Calculated properties

Crystal; Symmetry; System; Method; Remark; Formation enthalpy [eV atom⁻¹]; measured
Ni₇Al₂Ge₂; P-6m2; -; AM05; -; -0.39; -
Y3Sc2InN6; P3m1; -; GGA-PBEsol; doubtful: it includes the strain energy of another functional's geometry; -1.55; -
ordered InTe₀.₂₅Se₀.₃₇₅S₀.₃₇₅; P3m1; -; optB88-vdW; doubtful: it includes the strain energy of another functional's geometry; -0.52; -
SnHg₂SeTe₂; P-3m1; -; r²SCAN; -; -0.16; -
4H-SiC; -; started as P63mc (form 1); r²SCAN; -; -0.36; formation enthalpy -66.6 kJ/mol (4H)
ScZrVMn; Pmmm; -; SevenNet-l3i5 (machine-learned potential); not the ground state; 0.09; -
Au₃CuSn₄; P2/m; -; PET-MAD-S 1.6 (machine-learned potential); -; -0.08; -
CoNiAl₂; P4/mmm; -; optB86b-vdW; doubtful: it includes the strain energy of another functional's geometry; -0.63; -